Computed values

Task: estimate the PBE+D3(BJ) result for 6H-silicon carbide (P6_3mc) (initial space group P63mc) (remark: doubtful: it includes the strain energy of another functional's geometry).
Answer: total energy with respect to the P3m1 structure -0.12 meV atom⁻¹

Task: estimate the DFT-r2SCAN result for Zn2SSe (R3m).
Answer: total energy with respect to the P3m1 structure -1.51 meV atom⁻¹

Task: estimate the SCAN result for zinc blende Si0.5Ge0.5.
Answer: total energy with respect to the P3m1 structure -6.84 meV atom⁻¹

Q: What does MACE-MPA-0+D3(BJ) (machine-learned potential) give for 15R-zinc sulphide?
A: The total energy with respect to the P3m1 structure is 1.47 meV atom⁻¹.